Within r²SCAN, hexagonal K₃Sb is found to have an incompressibility of 13 GPa. AgCdGaTe₃ (Cm) was studied in r²SCAN+rVV10, where its incompressibility equals 46 GPa. Within r²SCAN, β-ZrNiH (Cmcm) is found to have an incompressibility of 150 GPa. Ni₂PbGe (Pbcm) was studied in r²SCAN, where its incompressibility equals 117 GPa. Cu₂AlBS₄ (I4̄) was studied in r²SCAN, where its incompressibility equals 103 GPa. Within r²SCAN, Ti3SnN (Cmcm) is found to have an incompressibility of 147 GPa. Si₂BP (I2₁2₁2₁) was studied in r²SCAN, where its incompressibility equals 123 GPa. rock-salt SrO was studied in r²SCAN+rVV10, where its incompressibility equals 97 GPa. Experiment gives it a bulk modulus of 86.7 GPa (rocksalt).